Calculated properties

ordered ZnTe₀.₇₅Se₀.₂₅ (space group No. 215) was studied in DFT-PBEsol, where its conduction-band effective mass equals 0.09 m_e.
ordered Hf₀.₅Zr₀.₅GeO₄ (space group No. 119) was studied in DFT-PBE, where its conduction-band effective mass equals 0.49 m_e.